First-principles data

monoclinic MoFeLaSrO₆ [#11], couplings: orders-hse06, transition: Néel, kelvin: 300; UppASD on a fit to orders in HSE06; maximum magnon frequency ν_max (T = 300 K): 36.3 THz; magnon linewidth at the top of the spin-wave spectrum (300 K): 2.5 THz; Néel temperature used in the spin-dynamics simulation: 637 K
SrYCuFeO5 [P4mm], couplings: orders-hse06, transition: Néel, kelvin: 300; UppASD on a fit to orders in HSE06; maximum magnon frequency ν_max (T = 300 K): 76.0 THz; magnon linewidth at the top of the spin-wave spectrum (300 K): 4.0 THz; Néel temperature used in the spin-dynamics simulation: 686 K
tetragonal BeMn₂As₂ [#137], couplings: orders-hse06, transition: Néel, kelvin: 300; UppASD on a fit to orders in HSE06; maximum magnon frequency ν_max (T = 300 K): 31.1 THz; magnon linewidth at the top of the spin-wave spectrum (300 K): 3.0 THz; Néel temperature used in the spin-dynamics simulation: 536 K
orthorhombic Fe₂Sr₃O₅ [#65]; UppASD on a fit to orders in HSE06 (remark: near the ordering temperature); maximum magnon frequency ν_max (T = 300 K): 10.1 THz